DFT results

Li2GeOS2 in Cmc21 by r²SCAN → calculated density 2.72 g cm⁻³, E_hull (compound itself excluded from the hull) 35 meV atom⁻¹, cohesive energy 3.99 eV/atom
Ba7RhTi20O36 in P1 by r2SCAN+U → largest site-resolved magnetic moment 1.47 μB, magnetization 0.04 T, FM stabilisation energy against the most favourable competing order -49 meV per magnetic atom
Ga2Th3 (211) surface in P4/mbm by r²SCAN → workfunction 3.34 eV
CdTm3N (211) surface in Pm-3m by r²SCAN → E_surf 1.58 J m⁻²
Mo4Nb3Ti2 (01-13) surface in P-3m1 by r²SCAN → workfunction 3.68 eV
Gd3CuO6 in P-1 by HSE → volume 13.4 Å^3/atom
SrI2-type CaCl2 by a fit to the RPA's screening (on r2SCAN's bands) → screening parameter 1.30 Å⁻¹
Tl3CO3F in P6_3/m by HSE → computed bandgap energy 3.57 eV
ZnC2Se2O6F6 in R-3, (0001) surface by HSE06, as a correction to r2SCAN+rVV10 → HSE06 ionization potential 8.09 eV, hybrid-functional (HSE06) electron affinity at the most stable facet 2.38 eV
AlIrU in P-62m by r²SCAN → volume 19.0 Å^3/atom
CaSiP2 in I-42d by r²SCAN → calculated density 2.50 g cm⁻³, cohesive energy 4.18 eV/atom
LiNiPt2O6 in C2/m by r²SCAN → bulk modulus B0 73 GPa
Al2CuAsSe2 in I-4m2 by HSE → computed bandgap energy 1.83 eV
Zn2PdTi3 in P4/mmm by r2SCAN+rVV10 → formation energy per atom -0.34 eV/atom
MgCaGeO4 (201) surface in Pnma by r²SCAN → E_surf 1.23 J m⁻²
double perovskite TaCrCa2O6 (11-2) surface by r²SCAN → E_surf 1.57 J m⁻²